Calculated properties

[ωB97X-D3(BJ) (ωB97X-V for some structures)] exit-channel complex of the gas-phase protolysis Co(CH2CHCH2)(CO)3 + CH3CH(CH3)OH ⟶ Co(CH3CH(CH3)O)(CO)3 + CH3CHCH2, singlet spin state: entropy relative to the separated reactants at 298 K and 1 bar = -177.8 J/(mol K)
[ωB97X-D3(BJ)] product complex of the gas-phase ligand exchange Ir(acac)(CO)2 + TiCl4 → IrCl(CO)2 + Ti(acac)Cl3, singlet; acac: acetylacetonate: entropy relative to the separated reactants at 298 K and 1 bar = -169.6 J/(mol K), length of the extra iridium-chlorine bond connecting the two reaction partners = 2.38 Å, Mayer bond order for the additional inter-reactant Ir-Cl bond = 0.47, Hirshfeld charge of the first reactant fragment = 0.15 e
[ωB97X-D3(BJ)] reactant complex of the gas-phase addition WOF4 + SiH3N(CH3)2 → W(N(CH3)2)(SiH3O)F4, singlet spin state: entropy relative to the separated reactants at 298 K and 1 bar = -192.4 J/(mol K), Hirshfeld charge of the first reactant fragment = -0.25 e
[ωB97X-D3(BJ)] the product complex of the gas-phase protolysis Hf(N(CH3)2)3Cp + HCl → Hf(N(CH3)2)2CpCl + HN(CH3)2, singlet: entropy relative to the separated reactants at 298 K and 1 bar = -174.3 J/(mol K), Hirshfeld charge of the first reactant fragment = 0.17 e
[ωB97X-D3(BJ) (ωB97X-V for some structures)] product complex of the gas-phase abstraction Ru(chd)(CO)3 + O → Ru(cyclo[CH2CHCHCHCHCH])(CO)3 + OH, triplet; chd: 1,3-cyclohexadiene: entropy relative to the separated reactants at 298 K and 1 bar = -93.1 J/(mol K)
[ωB97X-D3(BJ) (ωB97X-V for some structures)] an intermediate of the gas-phase ligand exchange WHCl4 + BH3 → WH2Cl3 + BH2Cl, doublet, with both the old and the new bonds, off the path: entropy relative to the separated reactants at 298 K and 1 bar = -157.2 J/(mol K)
[ωB97X-D3(BJ)] reactant-side complex (gas-phase protolysis, TaBr5 + CH3CH2OH → Ta(CH3CH2O)Br4 + HBr), singlet spin state: entropy relative to the separated reactants at 298 K and 1 bar = -158.0 J/(mol K), Hirshfeld charge of the first reactant fragment = -0.23 e
[ωB97X-D3(BJ)] reactant complex of the gas-phase protolysis NiCl2 + CH3C(O)OH → Ni(CH3C(O)O)Cl + HCl, total spin 1: entropy relative to the separated reactants at 298 K and 1 bar = -135.0 J/(mol K), Hirshfeld charge of the first reactant fragment = -0.17 e, total spin population on the atoms of the first reactant = 1.94
[ωB97X-D3(BJ)] pre-reaction complex of the gas-phase ligand exchange Rh(CH3)2Cl + Al(CH3)3 → Rh(CH3)3 + Al(CH3)2Cl, singlet spin state: entropy relative to the separated reactants at 298 K and 1 bar = -203.4 J/(mol K), length of the extra rhodium-aluminum bond connecting the two reaction partners = 2.53 Å, Mayer bond order for the additional inter-reactant Rh-Al bond = 0.21, length of the extra rhodium-carbon bond connecting the two reaction partners = 2.57 Å, Mayer bond order for the additional inter-reactant Rh-C bond = 0.20, Hirshfeld charge of the first reactant fragment = 0.15 e
[ωB97X-D3(BJ)] product adduct in the gas-phase ligand-exchange reaction of TiF4 with GeH4 to give TiHF3 and GeH3F, singlet spin state: entropy relative to the separated reactants at 298 K and 1 bar = -108.2 J/(mol K), Hirshfeld charge of the first reactant fragment = -0.23 e
[ωB97X-D3(BJ)] reactant complex of the gas-phase protonolysis Pt(acac)2 + (CH3)3CNH2 → Pt((CH3)3CNH)(acac) + Hacac, singlet; Hacac: acetylacetone (enol), acac: acetylacetonate: entropy relative to the separated reactants at 298 K and 1 bar = -169.5 J/(mol K), Hirshfeld charge of the first reactant fragment = -0.20 e
[ωB97X-D3(BJ)] reactant complex of the gas-phase protolysis Ni(EtCp)2 + N2H4 → Ni(NH2NH)(EtCp) + EtCpH, triplet; EtCpH: 1-ethylcyclopentadiene: entropy relative to the separated reactants at 298 K and 1 bar = -141.7 J/(mol K), Hirshfeld charge of the first reactant fragment = -0.01 e, total spin population on the atoms of the first reactant = 2.00
[ωB97X-D3(BJ)] pre-reaction complex of the gas-phase protolysis InCl3 + HN(CH3)2 → In(N(CH3)2)Cl2 + HCl, singlet spin state: entropy relative to the separated reactants at 298 K and 1 bar = -160.6 J/(mol K), Hirshfeld charge of the first reactant fragment = -0.31 e
[ωB97X-D3(BJ)] pre-reaction complex of the gas-phase ligand exchange RhF6 + BCl3 → RhClF5 + BCl2F, quartet PES: entropy relative to the separated reactants at 298 K and 1 bar = -134.8 J/(mol K), Hirshfeld charge of the first reactant fragment = -0.30 e, total spin population on the atoms of the first reactant = 2.00
[ωB97X-D3(BJ)] the reactant complex of the gas-phase abstraction Ta(N(CH3)2)5 + OH → Ta(CH3NCH2)(N(CH3)2)4 + H2O, doublet: entropy relative to the separated reactants at 298 K and 1 bar = -144.8 J/(mol K), length of the extra tantalum-oxygen bond connecting the two reaction partners = 2.00 Å, Mayer bond order for the additional inter-reactant Ta-O bond = 1.09, Hirshfeld charge of the first reactant fragment = 0.20 e, total spin population on the atoms of the first reactant = 1.00
[ωB97X-D3(BJ)] the reactant complex of the gas-phase protolysis Sn(OH)3Cl + H2O → Sn(OH)4 + HCl, singlet: entropy relative to the separated reactants at 298 K and 1 bar = -165.6 J/(mol K), Hirshfeld charge of the first reactant fragment = -0.19 e
[ωB97X-D3(BJ)] reactant complex of the gas-phase ligand exchange Pt(acac)2 + Al(CH3)2Cl → Pt(acac)Cl + Al(acac)(CH3)2, singlet; acac: acetylacetonate: entropy relative to the separated reactants at 298 K and 1 bar = -182.8 J/(mol K), Hirshfeld charge of the first reactant fragment = 0.38 e
[ωB97X-D3(BJ)] product complex of the gas-phase abstraction MoCp2Cl2 + H → MoCp2Cl + HCl, doublet state: entropy relative to the separated reactants at 298 K and 1 bar = -84.6 J/(mol K), Hirshfeld charge of the first reactant fragment = -0.10 e, total spin population on the atoms of the first reactant = 1.00
[ωB97X-D3(BJ)] the product complex of the gas-phase protolysis Co(acac)2 + HI → Co(acac)I + Hacac, quartet; Hacac: acetylacetone (enol), acac: acetylacetonate: entropy relative to the separated reactants at 298 K and 1 bar = -127.4 J/(mol K), Hirshfeld charge of the first reactant fragment = 0.19 e, total spin population on the atoms of the first reactant = 2.90
[ωB97X-D3(BJ)] intermediate species in the vapor-phase oxidative addition PtCl2(CO) + GeH4 → PtH(GeH3)Cl2(CO), total spin 0, having both the existing and the new bonds: entropy relative to the separated reactants at 298 K and 1 bar = -135.3 J/(mol K), Hirshfeld charge of the first reactant fragment = -0.18 e
[ωB97X-D3(BJ)] exit-channel complex of the gas-phase protolysis WBr5 + HN(CH3)2 ⟶ W(N(CH3)2)Br4 + HBr, doublet state: entropy relative to the separated reactants at 298 K and 1 bar = -151.4 J/(mol K), Hirshfeld charge of the first reactant fragment = -0.10 e, total spin population on the atoms of the first reactant = 1.02
[ωB97X-D3(BJ)] the reactant complex of the gas-phase ligand exchange Ga(C2H5)(CH3)2 + Al(CH3)3 → Ga(CH3)3 + Al(C2H5)(CH3)2, singlet: entropy relative to the separated reactants at 298 K and 1 bar = -208.0 J/(mol K), length of the extra gallium-aluminum bond connecting the two reaction partners = 2.55 Å, Mayer bond order for the additional inter-reactant Ga-Al bond = 0.24, length of the extra carbon-aluminum bond connecting the two reaction partners = 2.13 Å, Mayer bond order for the additional inter-reactant C-Al bond = 0.58, Hirshfeld charge of the first reactant fragment = 0.04 e
[ωB97X-D3(BJ)] an intermediate of the gas-phase protolysis IrCl3 + N2H4 → Ir(NH2NH)Cl2 + HCl, triplet, whose only reacting bonds are the old H-N and the new Ir-N: entropy relative to the separated reactants at 298 K and 1 bar = -172.6 J/(mol K), length of the extra chlorine-hydrogen bond connecting the two reaction partners = 1.93 Å, Mayer bond order for the additional inter-reactant Cl-H bond = 0.29, Hirshfeld charge of the first reactant fragment = -0.46 e, total spin population on the atoms of the first reactant = 1.95
[ωB97X-D3(BJ)] reactant-side complex (gas-phase protolysis, TaBr5 + CH3SH → Ta(CH3S)Br4 + HBr), singlet spin state: entropy relative to the separated reactants at 298 K and 1 bar = -158.8 J/(mol K), Hirshfeld charge of the first reactant fragment = -0.24 e
[ωB97X-D3(BJ)] an intermediate of the gas-phase reaction RuCp2 + Si(OH)(OSiH3)3 → RuCp(OH) + Si(OSiH3)3(cyclo[CHCHCHCHCH]), singlet, with both the old and the new bonds; second reactant: a molecular model of a lone silanol; surface modeled: silica: entropy relative to the separated reactants at 298 K and 1 bar = -231.2 J/(mol K), Hirshfeld charge of the first reactant fragment = 0.41 e
[ωB97X-D3(BJ)] pre-reaction complex of the gas-phase ligand exchange TaH3Cl2 + SiH4 → TaH4Cl + SiH3Cl, singlet spin state: entropy relative to the separated reactants at 298 K and 1 bar = -132.2 J/(mol K), length of the extra tantalum-silicon bond connecting the two reaction partners = 3.19 Å, Mayer bond order for the additional inter-reactant Ta-Si bond = 0.19, Hirshfeld charge of the first reactant fragment = -0.08 e
[ωB97X-D3(BJ)] product adduct in the gas-phase ligand-exchange reaction of InH2(CH3) with AlH3 to give InH3 and AlH2(CH3), singlet spin state: entropy relative to the separated reactants at 298 K and 1 bar = -149.7 J/(mol K), length of the extra indium-aluminum bond connecting the two reaction partners = 2.74 Å, Mayer bond order for the additional inter-reactant In-Al bond = 0.31, length of the extra indium-hydrogen bond connecting the two reaction partners = 1.92 Å, Mayer bond order for the additional inter-reactant In-H bond = 0.40, length of the extra hydrogen-aluminum bond connecting the two reaction partners = 1.75 Å
[ωB97X-D3(BJ)] pre-reaction complex of the gas-phase oxygen-atom transfer RuCl2(CO)2 + N2O → RuOCl2(CO)2 + N2, singlet spin state: entropy relative to the separated reactants at 298 K and 1 bar = -137.9 J/(mol K), Hirshfeld charge of the first reactant fragment = -0.15 e
[ωB97X-D3(BJ)] product adduct in the gas-phase ligand-exchange reaction of SiBr2(CH3)2 with Al(CH3)3 to give SiBr(CH3)3 and Al(CH3)2Br, singlet spin state: entropy relative to the separated reactants at 298 K and 1 bar = -167.7 J/(mol K), length of the extra bromine-aluminum bond connecting the two reaction partners = 2.63 Å, Mayer bond order for the additional inter-reactant Br-Al bond = 0.38, Hirshfeld charge of the first reactant fragment = 0.06 e
[ωB97X-D3(BJ)] intermediate of the gas-phase ligand exchange MoCp2Cl2 + AlH3 → MoHCpCl2 + AlH2Cp, total spin 0, having both the existing and the new bonds: entropy relative to the separated reactants at 298 K and 1 bar = -157.2 J/(mol K), length of the extra molybdenum-aluminum bond connecting the two reaction partners = 2.96 Å, Mayer bond order for the additional inter-reactant Mo-Al bond = 0.35, Hirshfeld charge of the first reactant fragment = 0.14 e
[ωB97X-D3(BJ)] product complex of the gas-phase ligand exchange AlH(CH3)2 + Al(N(CH3)2)3 → AlH(N(CH3)2)(CH3) + Al(N(CH3)2)2(CH3), singlet spin state: entropy relative to the separated reactants at 298 K and 1 bar = -216.8 J/(mol K), length of the extra aluminum-nitrogen bond connecting the two reaction partners = 1.95 Å, Mayer bond order for the additional inter-reactant Al-N bond = 0.63, Hirshfeld charge of the first reactant fragment = -0.20 e
[ωB97X-D3(BJ)] reactant complex of the gas-phase abstraction SiH(N(CH3)2)3 + Br → Si(N(CH3)2)3 + HBr, doublet state: entropy relative to the separated reactants at 298 K and 1 bar = -120.3 J/(mol K), length of the extra nitrogen-bromine bond connecting the two reaction partners = 2.54 Å, Mayer bond order for the additional inter-reactant N-Br bond = 0.41, Hirshfeld charge of the first reactant fragment = 0.22 e, total spin population on the atoms of the first reactant = 0.41